HfTiCN in R3m by GGA-PBE (remark: doubtful: it includes the strain energy of another functional's geometry) -> formation enthalpy -1.34 eV/atom
Mo<sub>2</sub>S<sub>2</sub>SeTe in P3m1, neutral interstitial Mo, supercell size: 24 atoms, reference: pure elements by PET-OMat-S (machine-learned potential) (remark: doubtful: it includes the strain energy of another functional's geometry) -> formation energy 3.12 eV
MoWS<sub>2</sub>Te<sub>2</sub> in P-6m2, neutral W-site vacancy, biaxial ε<sub>∥</sub> = -1.6%, (0001) plane in the ordered lattice's basis, cell size 24 atoms by rVV10 -> mean outward relaxation of the nearest neighbours around the defect -0.102 Å, maximum atomic displacement in the host lattice 0.302 Å
PbCdTe2 in R-3m, (11-20) surface, 6.6 Å film by optB86b-vdW -> valence band maximum below the vacuum level 4.71 eV
MnB<sub>2</sub> (manganese diboride) in P6/mmm, neutral B-site vacancy, supercell of 24 atoms by r²SCAN -> mean density of states in a window of roughly ±0.4 eV centred on E<sub>F</sub> 0.249 states/eV per atom, total spin moment m<sub>s</sub> of the cell 0.001 Bohr magnetons, max. atomic spin moment m<sub>s</sub> 2.668 Bohr magnetons
rock-salt barium telluride, (110) slab, 19.7 Å slab by r²SCAN (remark: doubtful: it includes the strain energy of another functional's geometry) -> surface formation energy 0.57 J/m²
Ge2C3 in R3m by r²SCAN (remark: doubtful: it includes the strain energy of another functional's geometry) -> formation enthalpy 0.81 eV/atom
SnSi<sub>5</sub>C<sub>6</sub> in P3m1, Si-site Al (site 1 of 5), 1-in-15 replacement by GGA-PBEsol (remark: doubtful: it includes the strain energy of another functional's geometry) -> substitution energy E<sub>sub</sub> 1.17 eV